SrHfRu4Si4 in C2/m, -0.8% biaxial strain in the (010) plane | PBEsol | unit cell dimension a 10.22 Å | cell parameter along the b axis 4.157 Å | lattice parameter c 8.226 Å | density ρ 8.120 g cm⁻³ | avg. NN distance r_NN 2.465 Å | d_min(Hf–first shell) 3.057 Å
Nb3Mo3Al2 in Pmm2 | r²SCAN | unit cell dimension a 5.059 Å | cell parameter along the b axis 5.069 Å | lattice parameter c 5.055 Å | density ρ 7.950 g cm⁻³ | avg. NN distance r_NN 2.587 Å | d_min(Al–first shell) 2.809 Å